Simulation summary

At the r2SCAN+SOC level, monoclinic Hf3TiV2Ta4C10 in Pm (remark: doubtful: it includes the strain energy of another functional's geometry) shows a mixing enthalpy with respect to R3m Ti2VTa2C5 and R3m Hf2VTa2C5 of 5.207 meV/atom.
According to r2SCAN, the (110) surface of tetragonal MgSc2Co in P4/mmm (8.8 Å thin film) has a WF of 3.57 eV.
At the BLYP level, the (100) surface of tetragonal Cs2AuBr7 in I4/mmm (15.9 Å thin film) shows an E_vac − E_VBM of 5.75 eV.
At the HSE06 level, the (100) surface of Ba2ThS6 in P42/nmc (10.9 Å film) shows a mean nearest-neighbor separation of 2.536 Å, a geometric slab thickness excluding atomic radii of 9.866 Å and a shortest nearest-neighbor distance of 2.072 Å.